calcium hexafluoroplatinate in R-3
functional: the Bethe-Salpeter equation for an X-ray absorption spectrum (on r²SCAN's bands)
BSE absorption cross-section at the first F K-edge peak: 1.95 Mb

F4 O2 Os1 Rb2 in C2/m
functional: the Bethe-Salpeter equation for an X-ray absorption spectrum (on r²SCAN's bands)
BSE absorption cross-section at the first F K-edge peak: 1.57 Mb